Simulation summary

formula & space group & system & lab value & theory & remark & result \\
\hline
BiSb3S3Te3 & - & neutral S-on-Te antisite (site 1 of 3) in a sheet, 20-atom cell & - & HSE06@PBE & doubtful & ionization potential 5.9 eV \\
Sc2Zn2InGaO8 & Cm & - & - & DFT-PBE & doubtful: it includes the strain energy of another functional's geometry & energy of mixing from ScZnInO4 and ScZnGaO4 in the R3m structure -3.309 meV/atom \\
cadmium zinc telluride CdZnTe2 & P3m1 & neutral Te vacancy (V_Te) (next to 1 Cd and 3 Zn), 36-atom supercell, referenced to the pure elements & - & DFT-PBEsol & - & defect formation energy 2.7 eV \\
barium tantalum niobium oxide BaTaNb2O6 & Amm2 & neutral Nb vacancy (V_Nb), 30-atom supercell, referenced to the pure elements & - & MACE-MPA-0 (machine-learned potential) & - & defect formation energy -2.5 eV \\
hcp La & P63/mmc & (0001) surface, 6.0 Å film & La (α, hexagonal, P63/mmc): work function = 3.5 eV & DFT-PBEsol & - & work function 3.4 eV \\
tantalum tungsten silicide TaW2Si6 & Fmmm & - & - & PET-OMat-S (machine-learned potential) & - & bulk modulus 201 GPa \\
SbAsS3 & Pmn21 & - & - & DFT (LDA) & - & mean electron mass 0.38 electron masses \\
hafnium titanate (100) & P-421m & 9.5 Å thin film & - & DFT-PBE & - & electron affinity 4.6 eV \\
zinc blende aluminum phosphide (110) & - & 5.8 Å thin film & bulk AlP (zincblende, F-43m): smallest direct gap = 3.63 eV (at zone centre, extrapolated to 0 K) & DFT-r2SCAN & - & calculated smallest direct gap 0.801 eV \\
Na2Mn2AsSb & P4mm & - & - & DFT-PBEsol & not the ground state & density of states within about 0.4 eV of the Fermi level 0.636 states/eV per atom; spin polarisation near the Fermi level -13.56 %; largest spin moment on one atom 2.145 μB \\
iron palladium (10-10) & P63/mmc & 6.9 Å thin film & - & DFT-PBEsol & - & mean distance to the nearest neighbour 2.559 Å; distance between the film's outermost nuclei 5.687 Å; shortest distance between two atoms 2.474 Å \\
pyrite-type HAlO2 & - & O-site N (N_O), 1 of 16 replaced & - & DFT-r2SCAN & - & lattice constant a 4.785 Å; mean distance from the doped site to its nearest neighbour 1.406 Å; change in volume per atom 1.873 % \\
vanadium cobalt chromium chloride VCoCr2Cl12 & - & nanosheet & - & DFT (LDA) & - & net moment 0.5 μB per atom \\
zirconium silicate & Imm2 & neutral O vacancy (V_O) (site 2 of 4), 36-atom supercell, referenced to the pure elements & - & DFT-r2SCAN & doubtful: it includes the strain energy of another functional's geometry & defect formation energy 5.7 eV \\
LaBi2 intermetallic & Cmce & La-site Y (Y_La), 1 of 8 replaced & - & DFT-r2SCAN & doubtful & density of states within about 0.4 eV of the Fermi level 0.412 states/eV per atom \\
rhombohedral antimony selenide & - & nanosheet, 1 monolayer & - & PBE+D4 & - & cleavage energy 0.4 J/m² \\